IrMg3 in P6_3/mmc, #194 (biaxially strained by +4.5% in the (0001) plane, cell otherwise fixed) was studied in DFT-r2SCAN, where its density of states within about 0.2 eV of the Fermi level equals 0.357 states/eV per atom. Within AM05, SnGe3S4 in C2/m, #12 is found to have a formation energy of -0.24 eV/atom. Within DFT-PBEsol, ZnBe3O3Se in Pm, #6 (ε_[100] = +1.5%, uniaxial) is found to have a longest distance from Se to its first shell of neighbours of 2.789 Å and a mean transverse strain of -0.403 %. Within DFT-PBE, Sn2CuAg in Pmm2, #25 (remark: doubtful: it includes the strain energy of another functional's geometry) is found to have a formation energy of 0.16 eV/atom.